| Crystal | System | Functional | Remark | Average QTAIM (Bader) charge of the interlayer Cl atoms [e] | Shortest Cl–W interatomic distance [Å] |
|---|---|---|---|---|---|
| metal-to-metal interface of bcc W(110) with an interfacial Cl dose of 3.5 × 10¹⁴ at/cm² | stack order bottom → top, close-packed rows ∥ | r2SCAN | an idealized interface; a lower structure may exist | -0.77 | 2.29 |